AM05 run on Si2CGe in Cmm2, ε_[001] = +3%, uniaxial finished: density of states within about 0.4 eV of the Fermi level = 0.068 states/eV per atom